Computed values

r2SCAN+rVV10 gives a substrate-free Hf0.5Zr0.5O2 film with a thickness of 8 cation layers, cut parallel to the (011) plane of the polar Pca21 crystal (P ∥ c, alternating Hf/Zr planes, 4 H2O(ads) per face and 1 H⁺ moved (P+ face → P− face) per 37 Å²) (remark: not checked against measurements) a cation layer 7–8 spacing (numbering from the +P face) of 1.707 Å.